Calculations on an ultrathin sheet of ClCu with PBE yield an effective mass of electrons of 0.52 m_e. Calculations on trigonal CoCuNi (No. 156) with PBEsol yield an average DOS within approximately ±0.2 eV of the Fermi level of 1.056 states/eV per atom, an average electron speed at the Fermi level of 3.010 10⁵ m/s, a spin polarization near the Fermi level of -67.26 % and a largest atomic spin magnetic moment of 1.570 Bohr magnetons. Calculations on tetragonal AlRu$_{2}$Ti (No. 123) (under uniaxial strain of +1% in the [001] direction) with PBEsol yield a ⟨ε$_{⊥}$⟩ of -0.264 %. With PBE, we obtain for rhombohedral C$_{2}$SiZr (No. 160) (remark: doubtful: it includes the strain energy of another functional's geometry) an E$_{form}$ of 0.0 eV atom⁻¹.